## InP, substitutional beryllium on the indium site next to a phosphorus-on-indium antisite, charge 0, Cs symmetry, local vibrational mode: the 3rd highest of 13 found about its light atoms
DFT-r2SCAN results
remark: further local modes may be missing
angular deviation from ⟨111⟩ of the motion of the beryllium atom in the defect: 17 °